First-principles data

According to DFT-r2SCAN, O on N's site next to O on N's site in beta-Si3N4 (P63/m) (charge 0, C1 symmetry) (remark: the structure may be metastable in r2SCAN) has an average O–Si bond length (2 bonds) for the defect O atom closer to its nearest Si of 1.618 angstrom, a mean O–Si distance over 2 neighbors of the defect O with the longer nearest-Si distance of 1.642 angstrom and a total spin magnetic moment of 0 μ_B.
According to RPBE at r2SCAN's lattice, the O–O complex (Oᵢ–Oᵢ) in silicon (charge state 0, Cs symmetry) has an average O–Si bond length over 2 bonds to one of the defect's two O atoms in a 64-site supercell with one k-point of 1.655 angstrom and an O–Si separation averaged over 2 neighbours of the defect's other oxygen atom (64-site supercell, single-k-point sampling) of 1.665 angstrom.
At the RPBE at r2SCAN's lattice level, the O–Si complex (Oᵢ–Si_{C}) in 4H-silicon carbide (4H structure, charge state 0, defect point group C1) (remark: the structure changed as it relaxed) shows an average distance between the defect O atom and 2 neighboring Si atoms of 1.620 angstrom and a 2nd-shortest Si-O bond distance at the defect site of 1.636 angstrom.
According to RPBE at r2SCAN's lattice, the O–N complex (O_{N}–N_{O}) in sinoite (disilicon dinitride oxide) (C1-symmetric defect with net charge -2) (remark: the structure may be metastable in r2SCAN) has an average distance between the defect O atom and 2 neighboring Si atoms of 1.826 angstrom.